{"formula": "orthorhombic V₂WFe₄Ga", "sg": "Pmmm", "xc": "DFT (PBEsol)", "remark": "doubtful: the cell and its end members may not have kept one structure", "energy of mixing from V3Fe4Ga and W3Fe4Ga in the Pmmm structure [meV/atom]": 8.407}